Calculated properties

Compound	Space group	Theory	Shear elastic modulus [GPa]	E [GPa]	Poisson's ratio ν	Calculated density [g/cm^3]	Bulk modulus B [GPa]	Universal anisotropy factor AU
monoclinic Rh₂SnTe	P2₁/c	r²SCAN	50.7	135	0.33	9.95	128	1.1
rhombohedral K₂PdTe₃O₁₂	R3̄m	r²SCAN	82.2	199	0.21	4.94	114	0.19
hexagonal Li₄Ba	P6₃/mmc	r²SCAN	5.5	14.2	0.29	1.78	11.4	0.28
tetragonal TiPd₆Al	P4/mmm	r²SCAN	73.1	194	0.33	10.1	189	1.2